First-principles data

* Pd5CuAl4 (P4/mmm): r2SCAN meta-GGA mean net atomic charge of Pd from Bader analysis -1.52 e, mean net atomic charge of Cu from Bader analysis 0.16 e, mean net atomic charge of Al from Bader analysis 1.86 e
* AsHoSe (Pnma): r2SCAN meta-GGA mean net atomic charge of Ho from Bader analysis 1.81 e, mean net atomic charge of As from Bader analysis -0.57 e, mean net atomic charge of Se from Bader analysis -1.25 e
* Ca2RhTaO6 (P21/c): r2SCAN meta-GGA mean net atomic charge of Ca from Bader analysis 1.61 e, mean net atomic charge of Rh from Bader analysis 1.42 e, mean net atomic charge of Ta from Bader analysis 2.95 e, mean net atomic charge of O from Bader analysis -1.26 e
* VNiRuRh (Pmmm): r2SCAN meta-GGA mean net atomic charge of V from Bader analysis 1.22 e, mean net atomic charge of Ni from Bader analysis -0.17 e, mean net atomic charge of Ru from Bader analysis -0.42 e, mean net atomic charge of Rh from Bader analysis -0.63 e
* Ag8Al2Zn (C2/m): r2SCAN meta-GGA mean net atomic charge of Ag from Bader analysis -0.31 e, mean net atomic charge of Zn from Bader analysis 0.33 e, mean net atomic charge of Al from Bader analysis 1.07 e
* AlBrCl4Sb2Te2 (C2/c): r2SCAN+rVV10 mean net atomic charge of Al from Bader analysis 2.46 e, mean net atomic charge of Sb from Bader analysis 0.84 e, mean net atomic charge of Te from Bader analysis -0.16 e, mean net atomic charge of Br from Bader analysis -0.58 e, mean net atomic charge of Cl from Bader analysis -0.81 e
* BaPoS3 (Pnma): r2SCAN+rVV10 mean net atomic charge of Ba from Bader analysis 1.55 e, mean net atomic charge of Po from Bader analysis 1.34 e, mean net atomic charge of S from Bader analysis -0.96 e
* monoclinic double perovskite NbO6Sr2Y: r2SCAN meta-GGA mean net atomic charge of Sr from Bader analysis 1.62 e, mean net atomic charge of Y from Bader analysis 2.21 e, mean net atomic charge of Nb from Bader analysis 2.87 e, mean net atomic charge of O from Bader analysis -1.39 e
* C16H12FNO5S (P-1): r2SCAN+rVV10 mean net atomic charge of C from Bader analysis 0.25 e, mean net atomic charge of H from Bader analysis 0.10 e, mean net atomic charge of O from Bader analysis -1.28 e, mean net atomic charge of N from Bader analysis -1.26 e, mean net atomic charge of S from Bader analysis 3.16 e, mean net atomic charge of F from Bader analysis -0.68 e
* C28H24Co2N6O12 (P-1): r2SCAN+rVV10 mean net atomic charge of N from Bader analysis -1.31 e, mean net atomic charge of H from Bader analysis 0.28 e, mean net atomic charge of Co from Bader analysis 1.32 e, mean net atomic charge of C from Bader analysis 0.47 e, mean net atomic charge of O from Bader analysis -1.24 e
* CoIrZnZr (F-43m): r2SCAN meta-GGA mean net atomic charge of Zr from Bader analysis 1.65 e, mean net atomic charge of Co from Bader analysis -0.27 e, mean net atomic charge of Ir from Bader analysis -1.62 e, mean net atomic charge of Zn from Bader analysis 0.24 e
* CrCu2Ni9 (P4/mmm): r2SCAN meta-GGA mean net atomic charge of Cr from Bader analysis 0.87 e, mean net atomic charge of Ni from Bader analysis -0.10 e, mean net atomic charge of Cu from Bader analysis 0.04 e